Calculated properties

* hydroxylated monoclinic HfO2(-111), with 2.3 terminal OH and 2.3 bridging OH per nm², surface O atom (bonded to 3 Hf, and to Si of the adsorbate; 1.0 Å below the adsorbate-free surface's top heavy atom) beside intact adsorbed Si(nPr)(OMe)3, coverage 0.76 per nm²: r2SCAN+rVV10 d_min(O–Hf) 2.24 Å, longest O–Hf bond 2.52 Å, surface–adsorbate O–Si bond length 1.73 Å